Simulation summary

[r2SCAN+rVV10 with HSE06 band edges] ScSbTe3 in Pnma, Zr on Sc's site: zero phonon line (hole capture at charge 0) = 0.95 eV, relaxation energy (hole capture at charge 0) = 0.13 eV, emission peak if radiative (hole capture at charge 0) = 0.82 eV, emission width at 300 K (hole capture at charge 0) = 0.19 eV
[r²SCAN] (112) tetragonal calcium disilicide surface, terminated by Si over Ca: tensile surface stress averaged over directions = 1.4 N/m